orthorhombic Y4PbS2 [Cmcm]
functional: r2SCAN+rVV10
formation energy: -1.59 eV per atom

Ba3Hf2O7 [I4/mmm], no spin
functional: r²SCAN
formation energy: -3.52 eV per atom

Tm2V3Ge4 [P21/c]
functional: r²SCAN
formation energy: -0.69 eV per atom

orthorhombic Ba2PN3 [Cmce]
functional: r²SCAN
formation energy: -1.07 eV per atom

Pt2Te3 [R-3m]
functional: r2SCAN+rVV10
formation energy: -0.41 eV per atom

CaMgO2 [Pmmn]
functional: r²SCAN
formation energy: -3.00 eV per atom

hexagonal V3GaC2 [P6_3/mmc]
functional: r²SCAN
formation energy: -0.60 eV per atom

rhombohedral strontium titanium oxide [R3m]
functional: HSE
formation energy: -3.27 eV per atom
experiment: SrTiO3 (Pm-3m): formation enthalpy = -398.9 kcal/mol